compound & space group & functional & heat of formation [eV atom⁻¹] & observed \\
\hline
tetragonal ordered Ge0.5Si0.5C & P-4m2 & r²SCAN & 0.05 & - \\
monoclinic LaAlN2 & P21/c & HSE & -1.39 & - \\
orthorhombic Ti4N3 & Cmmm & r²SCAN & -1.74 & - \\
tetragonal SrLa2Be2P4ON10 & P4bm & r²SCAN & -1.36 & - \\
Sc2Fe3Ga4 & Fmmm & r²SCAN & -0.37 & - \\
NaMg2BiSe & P21/c & r2SCAN+rVV10 & -0.86 & - \\
orthorhombic CuBSeS & I212121 & r²SCAN & -0.31 & - \\
cubic LiInSi & F-43m & r2SCAN+rVV10 & -0.20 & - \\
orthorhombic Sc6Ni18Ge11 & Immm & r²SCAN & -0.58 & - \\
rhombohedral FeCrF6 & R-3 & r2SCAN+U & -2.84 & - \\
orthorhombic MnBe2Al4 & Cmcm & r²SCAN & 0.02 & - \\
monoclinic V2Mo2O11 & C2 & r2SCAN+U & -2.06 & - \\
rhombohedral InSbSi2Te6 & R3 & r2SCAN+rVV10 & -0.22 & - \\
orthorhombic Hf2TiPt3Zn3 & Cmcm & GGA-PBEsol & -0.78 & - \\
tetragonal FeAl2N3 & I-4m2 & r²SCAN & -1.09 & - \\
tetragonal Cs2InBi & I41cd & r2SCAN+rVV10 & -0.43 & - \\
cubic FeNiSb6 & Pn-3 & r²SCAN & -0.08 & - \\
rhombohedral silicon(IV) sulfide (SiS2) & R3m & rev-vdW-DF2 & -0.16 & SiS2 (Ibam): formation enthalpy -250.6 kJ/mol (298 K) \\
Ba6Y17InO32 & Pm & r2SCAN+rVV10 & -3.60 & - \\
Nd2Cr3O12 & C2/c & r2SCAN+U & -2.37 & - \\
MgBe13Te14 & P3 & r²SCAN & -0.48 & - \\
ScTiN2 & R-3m & r2SCAN+rVV10 & -2.15 & - \\
orthorhombic HgZn2 & Cmcm & r2SCAN+rVV10 & 0.08 & - \\
CaNiN & P42/mmc & r²SCAN & -0.76 & - \\